When PbBiO2F [P21/m] (-0.75% uniaxial strain along [001]) is calculated with SevenNet-l3i5 (machine-learned potential), the volume is 19.0 Å³ per atom.
When Ti$_{4}$C$_{2}$SiSn [P-6m2, no. 187] is calculated with WC, the density of states within about 0.2 eV of the Fermi level is 0.413 states/eV per atom.
When TiSi3C4 [P3m1] is calculated with GFN1-xTB (tight binding), the elastic constant C13 is 97.52 GPa, the elastic constant C33 is 337.0 GPa, the elastic constant C44 is 61.65 GPa, the Poisson's ratio (Hill average) is 0.292, the longitudinal speed of sound in a polycrystal is 9.697 km/s and the transverse speed of sound in a polycrystal is 5.255 km/s.
When AlSiCN [P3m1, no. 156] ((11-20) in-plane biaxial strain of -1.5%) is calculated with r2SCAN meta-GGA, the energy relative to the unstrained cell is 7.598 meV/atom and the mean in-plane stress, positive in tension is -7.702 GPa.
We ran MS2 on ScAgO2 [P63/mmc] (at 4 GPa) and found that its calculated smallest direct gap is 2.840 eV.
When ZrPd$_{3}$ [I4/mmm, no. 139] is calculated with DFT (PBEsol), the density of states within about 0.2 eV of the Fermi level is 0.382 states/eV per atom, the mean Fermi velocity is 4.787 10⁵ m/s, the shear modulus (Hill average) is 78.91 GPa, the Young's modulus (Hill average) is 208.2 GPa, the elastic constant C11 is 254.1 GPa and the elastic constant C12 is 160.5 GPa.
When SbGaN$_{2}$ [R3m, no. 160] is calculated with DFT-LDA, the density of states within about 0.2 eV of the Fermi level is 0.220 states/eV per atom.
When MgZnSeTe [Cc, no. 9] is calculated with r2SCAN meta-GGA, the mean electronic relative permittivity is 5.769 and the long-wavelength refractive index (mean over directions) is 2.402.
When Y2AgCu [P4/mmm] is calculated with HSE06 hybrid DFT, the bulk modulus is 67 GPa.
We ran SOGGA on MgMn2NAs [Cmcm] and found that its density of states within about 0.2 eV of the Fermi level is 0.894 states/eV per atom.
We ran r2SCAN meta-GGA on AgZnInSe3 [Cm] and found that its lowest optical phonon at the zone centre (negative if imaginary) is 31.02 cm⁻¹, its mean lattice thermal conductivity at 300 K is 2.079 W/(m K) and its mean lattice thermal conductivity at 300 K with a single isotope of each element is 2.092 W/(m K).
When AuCdCuZn [F-43m, no. 216] is calculated with PET-OMat-S (machine-learned potential), the bulk modulus is 103 GPa.